DFT results

compound & system & theory & remark & thermochemical threshold energy at 0 K [eV] \\
\hline
dissociative electron capture by gaseous SeCl(SH) to give Se(SH)⁻ and atomic chlorine & - & CCSD(T)//ωB97X-D3(BJ) & not checked against measurements & 0.37 \\
gas-phase dissociative ionization e⁻ + ZrCpH3 → ZrCpH2⁺ + H + 2 e⁻ & - & B2GP-PLYP-D3(BJ)//ωB97X-D3(BJ) & not checked against measurements & 9.30 \\
gas-phase dissociative electron attachment e⁻ + TeH(NEtMe) → Te(NEtMe) + H⁻ & - & B2GP-PLYP-D3(BJ)//ωB97X-D3(BJ) & not checked against measurements & 1.89 \\
dissociative ionization of gaseous SbFBr into SbBr + F⁺ + 2 e⁻ by electron impact & - & ωB97M-V//ωB97X-D3(BJ) & not checked against measurements & 21.74 \\
gas-phase dissociative ionization e⁻ + TiCl2(NEtMe) → TiCl(NEtMe)⁺ + Cl + 2 e⁻ & - & ωB97M-V//ωB97X-D3(BJ) & not checked against measurements & 11.17 \\
polar dissociation of an isolated RhBr(CO) molecule to Rh(CO)⁺ and Br⁻ by electron impact & - & B2GP-PLYP-D3(BJ)//ωB97X-D3(BJ) & not checked against measurements & 7.39 \\
the gas-phase dissociative electron attachment e⁻ + RuI(CO)2 → RuI(CO)⁻ + CO & - & PBE0-D3(BJ)//ωB97X-D3(BJ) & not checked against measurements & -0.33 \\
the gas-phase dissociative electron attachment e⁻ + ZrCl(OMe)3 → Zr(OMe)3 + Cl⁻ & - & r²SCAN-D4//ωB97X-D3(BJ) & not checked against measurements & 1.60 \\
Mo(CO)₅⁺ + H₂O + 2e⁻ channel in electron ionization of gas-phase Mo(CO)₅(OH₂) & - & PBE0-D3(BJ)//ωB97X-D3(BJ) & not checked against measurements & 9.05 \\
the gas-phase dissociative ionization e⁻ + CF3CF=CHF → CF3CFCH⁺ (rearranged) + F + 2 e⁻ & parent molecule: (Z)-1,2,3,3,3-pentafluoropropene & ωB97M-V//ωB97X-D3(BJ) & - & 12.99 \\
the gas-phase dissociative ionization e⁻ + Ru(chd) → Ru + chd⁺ + 2 e⁻ & chd: 1,3-cyclohexadiene & r²SCAN-D4//ωB97X-D3(BJ) & not checked against measurements; an atom's spin-orbit lowering may be too small & 10.17 \\
dissociative electron capture by gaseous IrOCl₃ to give IrOCl₂⁻ and atomic chlorine & - & r²SCAN-D4//ωB97X-D3(BJ) & not checked against measurements & -0.39 \\
gas-phase DEA reaction OsOCl₄ + e⁻ → OsOCl₃ + Cl⁻ & - & B2GP-PLYP-D3(BJ)//ωB97X-D3(BJ) & not checked against measurements & -0.99 \\
dissociative ionization of gaseous RuF(CO)₃ into Ru(CO)₃ + F⁺ + 2 e⁻ by electron impact & - & PBE0-D3(BJ)//ωB97X-D3(BJ) & not checked against measurements & 21.57 \\
gas-phase dissociative electron attachment e⁻ + HfCp(OMe)3 → HfCp(OMe)2 + OCH3⁻ & - & PBE0-D3(BJ)//ωB97X-D3(BJ) & not checked against measurements & 3.27 \\
the gas-phase dissociative electron attachment e⁻ + PMe2(SMe) → PMe2⁻ + SMe & - & CCSD(T)//ωB97X-D3(BJ) & not checked against measurements & 2.22 \\